Computed values

Al-terminated C2/m CuAl(001) with 15.8 O atoms per nm², deposited at random and annealed, mean of 2 samples, cut with its top layer 0.22 Å above the next (Al) layer, termination variant 1, 146 Å² surface cell, cell with β = 125°
functional: LAK + Boltzmann transport
remark: the same calculation in r2SCAN missed its lab check on pure metals; the bare face reconstructs in this cell
diffuse scattering fraction 1 - p (0 for specular scattering): 0.571
dρ/d(1/t) per surface in the thick-film limit, averaged over transport directions: 13.41 μΩ cm nm
Δρ·d per surface, thick-film limit, I ∥ [010]: 9.54 μΩ cm nm
Δρ·d per surface, thick-film limit, I ∥ [100]: 17.26 μΩ cm nm

bixbyite diindium trioxide in Ia-3, Y_In center, substitutional on Wyckoff letter d (multiplicity 24), surrounded by 6 oxygen atoms averaging 2.19 Å away
functional: DFT-r2SCAN
remark: this charge state isn't settled
Y–O nearest-neighbour bond length for charge +2: 2.20 Å
off-centre displacement of the Y atom at charge +2: 0.21 Å

SiHOC(CH3)(CHC(CH3)(O))(ads) → SiOC(CH3)(CHC(CH3)(O))(ads) + H(ads) on Ir(211)
functional: harmonic transition-state theory on rev-vdW-DF2
remark: this method missed its lab check on barriers
log10 of the forward rate constant in s⁻¹ at 200 °C: 5.7
log10 of the forward rate constant in s⁻¹ at 300 °C: 7.0
log10 of the forward rate constant in s⁻¹ at 400 °C: 8.0
log10 of the reverse rate constant in s⁻¹ at 300 °C, per site at unit coverages: -2.7

bond scission of adsorbed RuO(C6H6) that gives Ru(C6H6)* and O* on ruthenium (10-15)
functional: harmonic transition-state theory on r2SCAN+rVV10//rev-vdW-DF2
remark: the same calculation in rev-vdW-DF2 missed its lab check on barriers; the barrier may be too low, as DFT didn't follow the whole path
log10 of the reverse rate constant in s⁻¹ at 300 °C, per site at unit coverages: 5.0

amorphous InGaZnO4, O atom (bonded to 1 In, 1 Ga and 2 Zn; to 1 In, 2 Ga and 1 Zn without the defect; 2.34 Å from the defect) at an O vacancy holding one H (charge -1; as H on metal; the missing O was bonded to 1 In, 1 Ga and 2 Zn; nearest metals Zn at 1.9 Å, Zn at 2.1 Å, In at 2.7 Å, Ga at 2.7 Å and Zn at 3.1 Å)
functional: LAK on r2SCAN geometries
remark: such values missed their lab check; a learned potential made the glass; metals trap two of the electrons, and in HSE06 such forms are almost never as stable as charge +1
¹⁷O C_Q: 3.22 MHz

fluorine-terminated silicon (111) with one fluorine atom on each outermost silicon atom, Cl atom (bonded to Si of the surface) of reacted HfCl4 (split into Cl3FHf (with F from the slab, on F) and Cl (on Si)), surface coverage 0.87 nm⁻²
functional: r2SCAN+rVV10
remark: an idealized termination; other products may be lower
Cl–Si(surf) bond length: 2.08 Å
height h above the top non-H atom of the adsorbate-free slab: 0.5 Å

HF attack on a Si(GeH3)(OH)2-GeH3 cluster representing SiGe with Si–Ge bond rupture in aqueous medium, 3 additional explicit water molecules, 1 M etchant, associative mechanism
functional: LC-ωPBE-D3(BJ)/SMD//B3LYP-D4
remark: this method missed its lab check; ωB97M-V's barriers for Ge and SiGe are far above those from measured etch rates
ΔG‡ at 25 °C (maximum rise in G from the reactants or any prior minimum): 71.9 kJ/mol
log10 of the pseudo-first-order Eyring rate constant per bond in s⁻¹ at 25 °C and 1 mol/L etchant: 0.2

hydroxylated monoclinic HfO2(-111), with 2.3 terminal OH and 2.3 bridging OH per nm², surface O atom (bonded to H and Hf, and to Mo of the adsorbate; accepting an H bond from O; 0.1 Å above the adsorbate-free surface's top heavy atom) beside intact adsorbed MoO2Cl2, coverage 0.76 per nm²
functional: r2SCAN+rVV10
d_O-H: 0.96 Å
d_O-Hf: 2.12 Å
surface–adsorbate O–Mo bond length: 2.28 Å
H···acceptor distance of the hydrogen bond accepted from O: 2.02 Å

2H-molybdenum(IV) selenide, Br_Se center, best-case growth conditions for incorporation, μ_Br = -1.09 eV and μ_Se = -1.06 eV with the elemental standard states as zero
functional: r2SCAN+rVV10 with HSE06 band edges
remark: not checked against measurements
E_f(q = +1, E_F = E_VBM): 0.37 eV
E_f(q = 0, E_F = E_VBM): 1.42 eV
E_f(q = -1, E_F = E_VBM): 2.74 eV
formation energy ΔE_f with the Fermi level at the center of the bandgap: 1.07 eV

a regular In-O bond near the interface of amorphous Al2O3 on amorphous InGaZnO4, 3.3 Å into the amorphous InGaZnO4 from interface 2, total charge 0, reaction: In-O + NH3 → In-NH2 + H-O
functional: DFT-HSE06
remark: one path at one site in one model; not checked against measurements
energy of the initial state with respect to the neutral site plus free NH3: 0.42 eV
transition-state energy relative to the isolated neutral site and gas-phase NH3: 1.39 eV
energy of the final state with respect to the neutral site plus free NH3: 0.88 eV

a-SiC:H with 42 at.% H (modeled as Si40C44H60), reaction Si-C + HF → Si-F + H-C of one molecule with one Si-C bond, at the bond with the lowest-energy activated complex found
functional: r2SCAN+rVV10
remark: barely checked against measurements; the glass is a bond-switching model; probably about 0.2 eV too low, to judge by coupled cluster on molecules
activation energy relative to the molecule's lowest-energy state next to the bond: 0.94 eV

Ga1 Ni1 Y1 in Pnma, r²SCAN meta-GGA geometry, axes labelled c, a, b from longest to shortest
functional: r2SCAN + spin-orbit coupling
average Fermi velocity: 3.92 ×10⁵ m/s

indium gallium oxide (amorphous, 1 In per 2 Ga), Ga atom (bonded to 5 O; 3.81 Å from the defect) at an O vacancy (charge +2; the missing O was bonded to 4 Ga; nearest metals Ga at 2.1 Å, Ga at 2.1 Å, Ga at 2.1 Å, Ga at 2.2 Å and Ga at 3.3 Å)
functional: DFT-r2SCAN
remark: such values missed their lab check; a learned potential made the glass
NQCC C_Q for Ga-71: 11.0 MHz
η_Q: 0.59

Ga2O3 (amorphous), Ga atom (neighbours O at 1.84, 1.85, 1.87 and 1.91 Å; nearest metal Ga at 3.20 Å; 4.09 Å from the defect) at an O vacancy (charge +1; the missing O was bonded to 4 Ga; nearest metals Ga at 1.7 Å, Ga at 2.1 Å, Ga at 2.2 Å, Ga at 2.3 Å and Ga at 3.3 Å)
functional: LAK on r2SCAN geometries
remark: a learned potential made the glass; this form is never the stable one in HSE06
s-like net spin within the atom's PAW radius: 0.006 electrons
p-orbital spin population in the atom's PAW sphere: 0.005 electrons
d-orbital spin population in the atom's PAW sphere: 0.001 electrons

molybdenum in Im-3m, freestanding [100]-oriented nanowire, 1.26 nm in diameter,, 25 atoms per unit cell, T = 300 K, transport along the wire axis, projected onto atomic spheres
functional: DFT-r2SCAN
ballistic conductance fraction at undercoordinated sites: 76.0 %

nitrided SiO2 on Si(001), N dangling bond (backed by two Si) with S in place of the N (charge 0; 2.1 Å into the amorphous SiO2 from the interface; nearest its centre are S at 0.0 Å, Si at 2.1 Å and Si at 2.1 Å) in a stack
functional: PBEsol on HSE06 geometries
remark: atoms' shifts narrowly missed their lab check; one small model of the interface
initial-state Si 2p binding energy shift due to the defect, for a single atom 3.5 Å from the defect centre: 0.06 eV
initial-state Si 2p binding energy shift due to the defect, for a single atom 3.6 Å from the defect centre: -0.06 eV